First-principles data

GaInAgLa in F-43m, #216, (1 1 0)-oriented surface, t_film = 12.6 Å by WC -> theoretical bandgap energy 0.00 eV
PbSnSSe in P21/m, (010) surface, 8.4 Å film by r2SCAN -> ionization potential 4.87 eV
CoFeVTi in F-43m, #216, neutral cobalt-on-vanadium antisite defect, 32-atom supercell, elemental reference states by PBEsol (remark: doubtful: the cell isn't fully relaxed) -> formation energy E_f 0.30 eV
VSnS2Se2 in Pm, P substituting for Se (site 1 of 4), 25% P by r²SCAN+D3(BJ) -> electronic density of states near the Fermi level (within about 0.4 eV) 0.373 states/eV per atom, spin polarisation of the electronic states near the Fermi level 78.30 %, net μ_spin per cell 3.042 μB, largest atomic spin magnetic moment 1.711 μB
CdI2-type silicon disulfide, two-dimensional (2D) nanosheet, 1 monolayer by HSE06+D3 -> E_vac − E_CBM 4.72 eV
Au4Sn2Bi3 in C2/m by PBEsol -> formation enthalpy -0.07 eV per atom
Ba₂As in Fm-3m, #225, neutral barium vacancy, 24-atom simulation cell, As-rich chemical potentials by HSE06 (remark: doubtful: it includes the strain energy of another functional's geometry) -> formation energy E_f -0.89 eV
CuYSb₂ in P4/nmm, #129 by MACE-MPA-0 (machine-learned potential) -> volume per atom 23.0 Å3/atom